According to r²SCAN, Pb3NiBa (I4mm) has a ρ of 9.637 g/cm^3, a mean nearest-neighbour distance of 2.831 Å, a lattice parameter along the a axis of 5.013 Å, a c of 11.21 Å and a ⟨d_NN⟩ (Ni site, 5-fold coordination) of 2.661 Å.